When a surface Co atom (bonded to 9 Co, and to Mo of the adsorbate; 0.2 Å below the adsorbate-free surface's top heavy atom) beside the adsorbed product of the step MoOCl4 → MoOCl3* + Cl* on uncovered (0001) face of cobalt (1.19 nm⁻² coverage) is calculated with PBEsol ΔSCF on r2SCAN+rVV10 geometries (remark: its lab check passed, but had no case like this; the product may have lower forms; about the mean of a spin-split line), the Co 2p3/2 CLS relative to the substrate component is 0.14 eV. When a surface Co atom (bonded to 7 Si, and to In of the adsorbate; 0.6 Å below the adsorbate-free surface's top heavy atom) beside reacted InCl3 (split into Cl2In (on Co and Si) and Cl (on Co and Si)) on adsorbate-free (111) surface of CoSi2 with Si/Co/Si as its top three atomic layers (0.91 nm⁻² coverage) is calculated with r2SCAN ΔSCF on r2SCAN+rVV10 geometries (remark: its lab check passed, but had no case like this; other products may be lower), the Co 2p3/2 CLS relative to the substrate component is -0.15 eV, the Co 2p3/2 CLS in the initial-state approximation, relative to the substrate peak is -0.03 eV and the final-state relaxation term in BE(Co 2p3/2) − BE(substrate Co 2p3/2) is -0.12 eV.